AgCrWS4 (P2/m) by MACE-MPA-0 (machine-learned potential) -> lowest optical phonon frequency at Γ (imaginary shown as negative) -102.6 cm-1
Ga2AlIn3P6 (P31m) by PET-OMat-S (machine-learned potential) -> lowest optical phonon frequency at Γ (imaginary shown as negative) 64.18 cm-1
Ag2S (Cmcm), (100) biaxial strain, ε∥ = +2.4%, ε⊥ = 0 by DFT (PBEsol) -> lowest optical phonon frequency at Γ (imaginary shown as negative) 27.30 cm-1
Mn2GaAlSn2 (P4mm) by MACE-MPA-0 (machine-learned potential) -> lowest optical phonon frequency at Γ (imaginary shown as negative) 80.88 cm-1
zinc-blende InP (F-43m), -1.5% uniaxial strain along [110] by PET-OMat-S (machine-learned potential) -> lowest optical phonon frequency at Γ (imaginary shown as negative) 284.9 cm-1
ZnSiN2 (R3m) by PBE+D3(BJ) -> lowest optical phonon frequency at Γ (imaginary shown as negative) 163.0 cm-1
1T-PtS2, (0001)-plane biaxial strain: -1.2% by GFN1-xTB (tight binding) -> lowest optical phonon frequency at Γ (imaginary shown as negative) -285.8 cm-1
Zr2LaNaO6 (Amm2) by MACE-MPA-0 (machine-learned potential) -> lowest optical phonon frequency at Γ (imaginary shown as negative) -60.95 cm-1
Sr2SnMnO6 (P-3m1) by DFT (PBEsol) (remark: not the ground state) -> lowest optical phonon frequency at Γ (imaginary shown as negative) -118.2 cm-1
PbSrAsBr (Pmm2) by PET-MAD-S 1.6+D3(BJ) (machine-learned potential) -> lowest optical phonon frequency at Γ (imaginary shown as negative) -34.30 cm-1
Sn2AgPt (P-3m1), cell parameters taken from PtCuSn2 by DFT (PBE) -> lowest optical phonon frequency at Γ (imaginary shown as negative) 83.65 cm-1
Li2NaKSe2 (P4mm), (001)-plane biaxial strain: +2% by DFT (PBE) -> lowest optical phonon frequency at Γ (imaginary shown as negative) 80.06 cm-1, one-third of the trace of the high-frequency dielectric tensor 4.320, direction-averaged n(0) 2.079, signed birefringence (nε − nω) -0.043